Computed values

At the HSE12 level, an YLaBC2(1 0 0) slab in I4mm, No. 107 (11.2 Å film) (remark: doubtful: it includes the strain energy of another functional's geometry) shows a surface energy of 1.40 J/m².
At the MACE-MPA-0 (machine-learned potential) level, the (10-11) surface of LaYO3 in R-3 (9.8 Å film) shows a surface energy of 1.25 J/m².
At the r2SCAN+SOC level, an ordered Mg0.4Cd0.6S0.4Se0.6(0 1 0) slab in Cm, No. 8 (4.2 Å film) (remark: doubtful: it includes the strain energy of another functional's geometry) shows a surface energy of 0.40 J/m².
According to DFT-HSE06, the (110) surface of MoPt2 in Immm (6.8 Å film) (remark: doubtful: it includes the strain energy of another functional's geometry) has a surface energy of 2.24 J/m².
According to HSEsol, an AuLa4Br5(0 1 0) slab in C2/m, No. 12 (6.1 Å film) (remark: doubtful: it includes the strain energy of another functional's geometry) has a surface energy of 0.55 J/m².
At the DFT-HSE06 level, a HgGeSe(1 0 0) slab in Pmn2_1, No. 31 (7.8 Å film) (remark: doubtful: it includes the strain energy of another functional's geometry) shows a surface energy of 0.19 J/m².
According to DFT-PBEsol, a NiHfSi(10-11) slab in R-3m, No. 166 (10.5 Å film) has a surface energy of 2.13 J/m².
According to SCAN+rVV10, a ZnCu2SiO4(0 1 0) slab in C2/m, No. 12 (7.0 Å film) (remark: doubtful: it includes the strain energy of another functional's geometry) has a surface energy of 1.09 J/m².
According to DFT-r2SCAN, a Ga5Co2Sr(1 0 0) slab in Immm, No. 71 (9.9 Å film) has a surface energy of 1.26 J/m².
At the DFT-PBEsol level, a C40 VSi2(11-20) slab (9.8 Å film) shows a surface energy of 2.51 J/m².
According to DFT-PBEsol, a NiCo2Nb(0001) slab in R-3m, No. 166 (12.3 Å film) has a surface energy of 3.09 J/m².
According to DFT-PBEsol, a PtIr2Ge4(0 0 1) slab in C2/m, No. 12 (5.6 Å film) has a surface energy of 1.46 J/m².
According to SevenNet-0+D3(BJ) (machine-learned potential), an ordered Hg0.8Zn0.2S(1 0 0) slab in I-4m2, No. 119 (4.1 Å film) has a surface energy of 0.30 J/m².
At the rigid-ion Morse (force field) level, the (100) surface of Ca2Ti2SnO8 in C2/m (10.4 Å film) shows a surface energy of 0.93 J/m².
At the PET-OMAD-S (machine-learned potential) level, the (001) surface of Ti2NbGe6 in C222 (6.7 Å film) shows a surface energy of 1.57 J/m².
At the PBEsol+D3(BJ) level, the (11-20) surface of LiBaBi in P63/mmc (12.4 Å film) (remark: doubtful: it includes the strain energy of another functional's geometry) shows a surface energy of 0.88 J/m².
According to DFT-PBEsol, a Ti2FeSi2(0 1 0) slab in C2/m, No. 12 (5.6 Å film) has a surface energy of 2.77 J/m².
According to DFT (LDA), a Rh3RuHf4(1 0 0) slab in I4/mmm, No. 139 (9.0 Å film) (remark: doubtful: it includes the strain energy of another functional's geometry) has a surface energy of 2.18 J/m².
According to SevenNet-0 (machine-learned potential), an YGeBi(0 0 1) slab in Cmcm, No. 63 (12.4 Å film) has a surface energy of 0.40 J/m².
According to WC, the (110) surface of RbCl2F in P4/mmm (16.8 Å film) has a surface energy of 0.11 J/m².
At the SevenNet-0 (machine-learned potential) level, a GaTaHfC(10-10) slab in P-3m1, No. 164 (13.7 Å film) shows a surface energy of 2.14 J/m².
At the rev-vdW-DF2 level, an Ir3Mg2Sb(10-10) slab in P-3m1, No. 164 (3.8 Å film) (remark: doubtful: it includes the strain energy of another functional's geometry) shows a surface energy of 1.75 J/m².
At the DFT-PBEsol level, a SnAu(0 1 0) slab in Pnma, No. 62 (10.7 Å film) shows a surface energy of 0.73 J/m².
At the DFT-r2SCAN level, the (11-20) surface of InAuCuBi in P3m1 (8.7 Å film) shows a surface energy of 0.73 J/m².
At the r2SCAN+rVV10+SOC level, the (010) surface of AgF2 in Pbcn (5.3 Å film) (remark: doubtful: it includes the strain energy of another functional's geometry) shows a surface energy of 0.83 J/m².
According to optB88-vdW, an AgBaSeF(1 0 0) slab in P4/nmm, No. 129 (8.6 Å film) (remark: doubtful: it includes the strain energy of another functional's geometry) has a surface energy of 0.75 J/m².
According to DFT-PBEsol, an AuMg2BaSi(1 0 0) slab in I4mm, No. 107 (4.5 Å film) has a surface energy of 0.88 J/m².
According to DFT-r2SCAN, a VNbSb4(0 1 0) slab in Cm, No. 8 (5.4 Å film) has a surface energy of 1.16 J/m².
According to DFT (LDA), the (11-20) surface of SrAuBi in P63mc (9.6 Å film) (remark: doubtful: it includes the strain energy of another functional's geometry) has a surface energy of 0.87 J/m².
According to MACE-MPA-0 (machine-learned potential), the (100) surface of USbSe in P4/nmm (4.1 Å film) has a surface energy of 0.52 J/m².
At the DFT-r2SCAN level, the (110) surface of La9Ga4 in I4/m (8.6 Å film) shows a surface energy of 0.95 J/m².
At the r2SCAN+D3(BJ)-ATM level, a ZnLiNaSe2(1 1 0) slab in C2/m, No. 12 (7.6 Å film) shows a surface energy of 0.66 J/m².